First-principles data

DFT-PBEsol run on Pb3STe2 (space group Imm2), on the lattice of Hg3STe2 finished: average DOS within approximately ±0.2 eV of the Fermi level = 0.135 states/eV per atom
HISS+SOC run on LaCuGa2Al (space group Imm2), on the lattice of LaPtGa2Al finished: average DOS within approximately ±0.2 eV of the Fermi level = 0.228 states/eV per atom
LAK run on Z phase (CrNbN), shear strain of +3% between the [100] and [001] directions finished: average DOS within approximately ±0.2 eV of the Fermi level = 0.368 states/eV per atom
DFT-HSE06 run on Ba2In3Sn (space group Cm), on the lattice of Sr2In3Sn finished: average DOS within approximately ±0.2 eV of the Fermi level = 0.337 states/eV per atom
vdW-DF-cx run on Sn₂HfSe₆ (space group R-3), [11-20] axis strained uniaxially by +1.2% finished: average DOS within approximately ±0.2 eV of the Fermi level = 0.127 states/eV per atom
MS-PBEl run on Al₆TaNb (space group P4/mmm) (remark: doubtful: the average over energy may be far from the value at the Fermi level itself, and can even change the other way) finished: average DOS within approximately ±0.2 eV of the Fermi level = 0.137 states/eV per atom
DFT (LDA) run on AuMnSc₂C (space group P4/mmm), pressure: 4 GPa (remark: not the ground state) finished: average DOS within approximately ±0.2 eV of the Fermi level = 0.900 states/eV per atom, DOS spin polarization near E_F = -44.00 %, maximum spin magnetic moment on a single atom = 1.802 μB
WC run on orthorhombic Cu2GeSe3 (space group Imm2), -1% biaxial strain in the (010) plane finished: average DOS within approximately ±0.2 eV of the Fermi level = 0.143 states/eV per atom
TPSS run on Fe₄RuHf (space group F-43m) finished: average DOS within approximately ±0.2 eV of the Fermi level = 0.884 states/eV per atom, DOS spin polarization near E_F = -17.41 %, maximum spin magnetic moment on a single atom = 2.340 μB
OFR2 run on Pt5AgP (space group P4/mmm) finished: average DOS within approximately ±0.2 eV of the Fermi level = 0.729 states/eV per atom
N12 run on VGeAs (space group I4mm) finished: average DOS within approximately ±0.2 eV of the Fermi level = 0.523 states/eV per atom, Fermi velocity averaged over the Fermi surface = 3.180 10⁵ m/s
rev-vdW-DF2 run on Sr2AgSi (space group Amm2) finished: average DOS within approximately ±0.2 eV of the Fermi level = 0.659 states/eV per atom, Fermi velocity averaged over the Fermi surface = 3.198 10⁵ m/s
r2SCAN+D3(BJ)-ATM+SOC run on BaAlAu2Ga (space group I-4m2), on the lattice of BaMgAu2Ga finished: average DOS within approximately ±0.2 eV of the Fermi level = 0.519 states/eV per atom
DFT-r2SCAN run on In (space group Pm-3n) finished: average DOS within approximately ±0.2 eV of the Fermi level = 0.457 states/eV per atom
vdW-DF-C09 run on CrSi2-type TaGe₂, shear strain of +0.75% between the [0001] and [1-100] directions finished: average DOS within approximately ±0.2 eV of the Fermi level = 0.367 states/eV per atom, strain energy per atom = 0.305 meV/atom, shear stress = 0.806 GPa
DFT (LDA) run on Hf3NbC4 (space group Pm-3m) finished: average DOS within approximately ±0.2 eV of the Fermi level = 0.202 states/eV per atom